crystal & symmetry & system & theory & result \\
\hline
SnNi$_2$SeS$_2$ & C2/m & - & HSE06 & density of states N(E) averaged over approximately E$_F$ ± 0.4 eV 0.196 states/eV per atom \\
magnesium mercury zinc telluride (MgHgZn$_2$Te$_4$) & Amm2 & ε$_{biax}$ = -1% in the (010) plane & MN12-SX & calculated band-gap energy 1.36 eV \\